Computed values

1. silver(I) metaphosphate (R3m): MACE-MPA-0 (machine-learned potential) (remark: doubtful: it includes the strain energy of another functional's geometry) enthalpy of formation -1.37 eV atom⁻¹
2. GaO3Sc (C2/m): DFT-LDA electron effective mass 1.08 m₀
3. C4MoSi3 (P3m1): DFT (PBE) unit-cell parameter a 3.109 Å, unit-cell edge length c 10.64 Å, D_calc 4.254 g/cm3, average nearest-neighbour interatomic distance 1.914 Å
4. molybdenum mononitride (I4/mmm): DFT-LDA density of states within about 0.2 eV of the Fermi energy 0.473 states/eV per atom
5. MoReS4 (P-6m2): DFT-LDA density of states within about 0.2 eV of the Fermi energy 0.557 states/eV per atom
6. zirconium(III) nitride (P63/mmc), uniaxially strained by +0.75% along [11-20]: DFT-LDA theoretical band-gap energy 0.00 eV [experiment: unstrained ZrN (phase not stated): band gap = 0 eV (metallic, no gap)]
7. MoO12W3 (P4): r2SCAN+rVV10 (remark: doubtful) electron effective mass 0.28 m₀
8. t-tellurium: r2SCAN+rVV10+SOC minimum optical phonon frequency ω_min at the Γ point (imaginary modes negative) 86.06 1/cm